First-principles data

Task: estimate the DD-r²SCAN result for Hg on Ti's site in tetragonal SrTiO3 (space group I4/mcm) (net spin 0 μB at charge +2 and 1 μB at charge +1) (remark: one charge is never the lowest (negative U); depends on the cell's size; may include a distortion of the host itself).
Answer: transition level above valence band (+2/+1) 1.28 eV and transition level below conduction band (+2/+1) 2.47 eV